We ran DFT-r2SCAN on fcc platinum (non-spin-polarized) and found that its formation energy per atom is 0.0 eV atom⁻¹.

We ran DFT-r2SCAN on GaAlSe3 (Cc) and found that its formation energy per atom is -0.9 eV atom⁻¹.

We ran DFT-r2SCAN on Ti4CN3 (Pm-3m) and found that its formation energy per atom is -1.7 eV atom⁻¹.

When Cs2LiSbCl6 (Fm-3m) is calculated with r²SCAN+rVV10, the formation energy per atom is -1.9 eV atom⁻¹.

We ran DFT-r2SCAN on Y8Pd7AgBi8 (F-43m) and found that its formation energy per atom is -1.0 eV atom⁻¹.

We ran r²SCAN+rVV10 on Li2HgSiSe4 (Pmn21) and found that its formation energy per atom is -0.8 eV atom⁻¹.

We ran DFT-r2SCAN on Al28BC21 (R3) and found that its formation energy per atom is -0.2 eV atom⁻¹.

When MgGa2Te4 (I-4) is calculated with r²SCAN+rVV10, the formation energy per atom is -0.6 eV atom⁻¹.

When Mn2Ru3Al6 (I4/mmm) is calculated with DFT-r2SCAN, the formation energy per atom is -0.5 eV atom⁻¹.

When TbAg4Cd (F-43m) is calculated with DFT-r2SCAN, the formation energy per atom is -0.2 eV atom⁻¹.

When LaMgSi2 (I41/amd) is calculated with DFT-r2SCAN, the formation energy per atom is -0.6 eV atom⁻¹.

When VSiO3 (C2/c) is calculated with r²SCAN+U, the formation energy per atom is -2.7 eV atom⁻¹.

When CaPd2Si2 (I4/mmm) is calculated with r²SCANh, the formation energy per atom is -0.8 eV atom⁻¹.

We ran DFT-r2SCAN on Lu2(HPO3)3 (Pnma) and found that its formation energy per atom is -2.4 eV atom⁻¹.

We ran r²SCAN+rVV10 on AgCd2GaTe2S2 (Fmm2) and found that its formation energy per atom is -0.5 eV atom⁻¹.

We ran DFT-r2SCAN on praseodymium gallium garnet (Pr3Ga5O12) and found that its formation energy per atom is -2.7 eV atom⁻¹.

We ran r²SCAN+rVV10 on double perovskite Cs2BiCuCl6 and found that its formation energy per atom is -1.6 eV atom⁻¹.

When Fe32Ge16Si16N (Immm) (non-spin-polarized) is calculated with DFT-r2SCAN, the formation energy per atom is 0.1 eV atom⁻¹.

When LiPtSb2 (P-3m1) is calculated with r²SCAN+rVV10, the formation energy per atom is -0.6 eV atom⁻¹.

We ran DFT-r2SCAN on UZrC2 (R-3m) (non-spin-polarized) and found that its formation energy per atom is -0.6 eV atom⁻¹.

When LaRuIn5 (P4/mmm) is calculated with DFT-r2SCAN, the formation energy per atom is -0.4 eV atom⁻¹.

When ScMo7(P2O7)8 (P-1) is calculated with r²SCAN+U, the formation energy per atom is -2.4 eV atom⁻¹.

We ran DFT-r2SCAN on Mg4Al6O12Te (I-43m) and found that its formation energy per atom is -3.0 eV atom⁻¹.

When SrEr2O4 (Pnma) is calculated with DFT-r2SCAN, the formation energy per atom is -3.7 eV atom⁻¹.

We ran r²SCANh on ordered In0.9375Al0.0625Sb (Cm) and found that its formation energy per atom is -0.3 eV atom⁻¹.

When GaHf6N3 (P21/m) is calculated with DFT-r2SCAN, the formation energy per atom is -1.3 eV atom⁻¹.

When ordered Ba0.75Sr0.25O (R3m) is calculated with r²SCAN0, the formation energy per atom is -2.8 eV atom⁻¹.

When PbZn2GeN4 (Pmn21) is calculated with DFT-HSE06, the formation energy per atom is 0.1 eV atom⁻¹.

We ran r²SCAN+rVV10 on α-TiNI (Pmmn) and found that its formation energy per atom is -1.4 eV atom⁻¹.

When calcium magnesium oxide (CaMgO2) (Pmmn) is calculated with r²SCAN+rVV10, the formation energy per atom is -3.1 eV atom⁻¹.

When Gd3ZnO (Pm-3m) is calculated with DFT-r2SCAN, the formation energy per atom is -1.3 eV atom⁻¹.

When K2BeGeTe4 (I-42m) is calculated with r²SCAN+rVV10, the formation energy per atom is -0.7 eV atom⁻¹.